Calculated properties

When a (110)-oriented Pt4La3Ge2 surface (C2/m) (8.0 Å thick layer) is calculated with HSE06, the calculated E_gap is 0.00 eV.
We ran HSE06 on a (100)-oriented Cu2Ge3O8 surface (C2/m) (9.6 Å thick layer) (remark: not the ground state) and found that its calculated E_gap is 2.88 eV.
When α-lead dioxide is calculated with HSE12s, the calculated E_gap is 0.35 eV. Measurements on PbO2 (β, P42/mnm) find an optical gap of 1.7 eV.
When a two-dimensional structure of MoV2S6 (C2/m) (1 ML) is calculated with HSE06+D3(BJ), the calculated E_gap is 0.00 eV.